{"compound": "CaZr2O2N2", "space_group": "Cmc21", "method": "rev-vdW-DF2", "mean atomic volume [A^3/atom]": 13}
{"compound": "Mo2Be2C3", "space_group": "R-3m", "method": "r2SCAN", "D_calc [g/cm³]": 6.61, "crystal binding energy relative to isolated atoms [eV/atom]": 5.96, "electronic density of states at the Fermi level N(EF) [per eV per atom]": 0.445}
{"compound": "cadmium zinc selenide (CdZn3Se4)", "space_group": "P63mc", "system": "carriers: electrons", "method": "PBEsol, with HSE06's band energies", "acoustic phonon contribution to electron resistivity (to the nearest 5%) [%]": 0.00, "n-type density-of-states effective mass from HSE06 bands [m_e]": 0.13}
{"compound": "CsNaBi", "space_group": "I4/mmm", "system": "(001) surface", "method": "r2SCAN", "WF [eV]": 1.3}
{"compound": "Hf3W2Si3B", "space_group": "P63/mcm", "method": "r2SCAN", "shear modulus μ [GPa]": 136, "Young's modulus of elasticity [GPa]": 336}
{"compound": "scandium hafnium nitride (ScHfN2)", "space_group": "R-3m", "method": "r2SCAN", "calculated bandgap energy [eV]": 0.0}
{"compound": "MgZnSi2N4", "space_group": "P21", "method": "r2SCAN", "mean atomic volume [A^3/atom]": 10}
{"compound": "LiIn4AlSe3S5", "space_group": "R3m", "system": "bands: hse06, direction: fastest, kelvin: 300, field: 100, length: 50", "method": "ensemble Monte Carlo (on r2SCAN's valleys corrected by HSE06)", "average electron transit velocity for the first 50 nm traveled in a 100 kV/cm field [10⁷ cm/s]": 2.24, "longitudinal electron mobility (∥ E, Monte Carlo) [cm2/V·s]": 440}
{"compound": "Cs2WO4", "space_group": "C2/m", "method": "r2SCAN", "bulk modulus B [GPa]": 24}
{"compound": "scandium aluminum nitride (ScAl7N8)", "space_group": "Cm", "system": "(010) face", "method": "r2SCAN", "specific surface energy [J/m2]": 3.2}
{"compound": "Cs2Lu4Ga4Hf4O21", "space_group": "P3", "system": "(0001) surface", "method": "r2SCAN", "remark": "may be polar", "specific surface energy [J/m2]": 0.7}
{"compound": "BiGeC2NH8S4", "space_group": "P21", "method": "HSE06", "calculated bandgap energy [eV]": 2.9}
{"compound": "rubidium palladium hydride (Rb6PdH2)", "space_group": "C2/m", "method": "r2SCAN+rVV10", "shear modulus μ [GPa]": 2, "Young's modulus of elasticity [GPa]": 4}
{"compound": "mercury nickel oxide (Hg2Ni3O8)", "space_group": "C2/m", "system": "temperature: 900, bands: hse06, carriers: electrons, doping: 19", "method": "AMSET without the carriers' screening of phonons (r2SCAN's bands fitted to HSE06's, with spin-orbit coupling)", "S (AMSET, ne = 10¹⁹ cm⁻³, T = 900 K) [μV K⁻¹]": -593, "n-type PF_max at 900 K calculated with AMSET [μW/(cm K²)]": 14.5, "AMSET power factor at 900 K and optimal electron doping along the most favourable axis [μW/(cm K²)]": 17.5, "thermoelectric power factor (PF) anisotropy ratio, best/worst axis, with electron doping optimised for the best axis (AMSET, T = 900 K)": 1.5, "maximum n-type thermoelectric figure of merit at 900 K for an assumed κL": 0.97}
{"compound": "Ga2Al4O9", "space_group": "P-3c1", "method": "r2SCAN", "largest principal value of the r2SCAN BTE lattice thermal conductivity tensor at 300 K [W m⁻¹ K⁻¹]": 17.52}
{"compound": "GeSb2(01-12)", "space_group": "P-3m1", "method": "r2SCAN+rVV10", "specific surface energy [J/m2]": 0.5}